Simulation summary

Σ5 (210)[001] symmetric tilt grain boundary in C11b WSi2
functional: DFT (r2SCAN)
minimum Si-Si internuclear distance: 2.46 angstrom
min. Si-W interatomic distance, d<sub>min</sub>: 2.45 angstrom
minimum W-W internuclear distance: 2.97 angstrom